- diffusion of the interstitial B along the Σ5 (310)[001] symmetric tilt grain boundary in fluorite NiSi2: PBEsol (remark: not checked against measurements; a path might leave an antisite behind; some host atoms leave their sites in the lowest form) lowest activation energy for migration along the boundary minus that in the bulk 1.54 eV, migration barrier in the easiest direction minus the bulk's, plus the segregation energy -1.65 eV
- diffusion of the interstitial C along the Σ11 (113)[1-10] symmetric tilt grain boundary in fluorite CoSi2: RPBE (remark: not checked against measurements; the defect's lowest form includes an antisite, and might come apart; some host atoms leave their sites in the lowest form) lowest activation energy for migration along the boundary minus that in the bulk -0.19 eV, migration barrier in the easiest direction minus the bulk's, plus the segregation energy -1.11 eV